{"formula": "MgCr5Te3Se5", "sg": "Cm", "xc": "hybrid DFT (HSE06)", "largest spin moment on one atom [μB]": 3.614}
{"formula": "Mg-Sc-Hf compound Mg3Sc4Hf", "sg": "P4/mmm, no. 123", "xc": "DFT (r2SCAN)", "lattice constant a [Å]": 3.261, "lattice constant c [Å]": 17.61}